Simulation summary

formula & symmetry & case & functional & remark & nearest-neighbour Ti–Se distance, charge state +1 [angstrom] \\
\hline
cristobalite-like GeSe2 & I-42d, No. 122 & Ti_i & r²SCAN+rVV10 & this charge state isn't settled & 2.56 \\